First-principles data

When Al2Sn2Se3S (Fmm2) (-1.5% uniaxial strain along [010]) is calculated with HISS, the DOS within ~0.2 eV of EF is 0.213 states/eV per atom, the strain energy Es is 0.408 meV atom⁻¹ and the uniaxial stress (+ tensile, − compressive) is -0.438 GPa.